Calculated properties

* barium gallium antimonide Ba6GaSb2 (space group #157), Ga_Sb^{×} defect, 27 atoms per supercell: hybrid DFT (HSE06) DOS near EF (about ±0.4 eV) 0.588 states/eV per atom
* niobium oxide Nb4O5 (space group #137): TM DOS near EF (about ±0.4 eV) 0.313 states/eV per atom
* IrNiSe4 (space group C2/m), neutral Se vacancy (next to 2 Ir and 1 Ni), 36-atom cell: r2SCAN+D3(BJ) DOS near EF (about ±0.4 eV) 0.403 states/eV per atom
* In3Au2P5 (space group C2/m): DFT (PBEsol) DOS near EF (about ±0.4 eV) 0.449 states/eV per atom
* intermetallic CoMg4Zn4 (space group #174): DFT (PBEsol) DOS near EF (about ±0.4 eV) 0.529 states/eV per atom
* calcium magnesium palladium antimonide Ca2MgPd4Sb3 (space group #115), Mg_Pd^{×} defect (site 2 of 3), 30 atoms per supercell: DFT (PBEsol) DOS near EF (about ±0.4 eV) 0.404 states/eV per atom
* Sc3HfC2S2 (space group P3m1), neutral S vacancy (next to 6 Sc), 32-atom cell: DFT (r2SCAN) DOS near EF (about ±0.4 eV) 0.325 states/eV per atom
* intermetallic V3Al (space group #223), Sn_Al defect, on 1 of 8 sublattice sites: rMS-RPBEl DOS near EF (about ±0.4 eV) 1.399 states/eV per atom
* intermetallic CrIr3 (space group #59), V_Ir^{×} defect (site 1 of 2), 32 atoms per supercell: DFT (r2SCAN) DOS near EF (about ±0.4 eV) 0.804 states/eV per atom, spin polarisation in the vicinity of the Fermi level 20.36 %, total magnetic moment per cell 6.864 Bohr magnetons, highest spin moment of any atom 2.046 Bohr magnetons
* Ti2SiGe3 (space group #21): DFT (r2SCAN) DOS near EF (about ±0.4 eV) 0.363 states/eV per atom
* intermetallic Sc2IrCu (space group #123): HSEsol DOS near EF (about ±0.4 eV) 0.461 states/eV per atom
* intermetallic IrCuAl6 (space group #123), Mn_Cu defect, on 1 of 4 sublattice sites: hybrid DFT (HSE06) DOS near EF (about ±0.4 eV) 0.331 states/eV per atom, spin polarisation in the vicinity of the Fermi level 3.51 %, highest spin moment of any atom 3.980 Bohr magnetons
* scandium aluminum silicide Sc2AlSi2 (space group #12), Ge_Si defect, on 1 of 12 sublattice sites: DFT (PBEsol) DOS near EF (about ±0.4 eV) 0.479 states/eV per atom
* L12 Ni3Sn (space group Pm-3m), neutral Sn-on-Ni antisite, 32-atom cell: DFT (LDA) DOS near EF (about ±0.4 eV) 0.569 states/eV per atom
* θ-TaN (space group P-6m2): BEEF-vdW DOS near EF (about ±0.4 eV) 0.051 states/eV per atom
* intermetallic La2Au3Zn4Ga (space group #115), In_Zn defect (site 1 of 3), on 1 of 16 sublattice sites: DFT (r2SCAN) DOS near EF (about ±0.4 eV) 0.580 states/eV per atom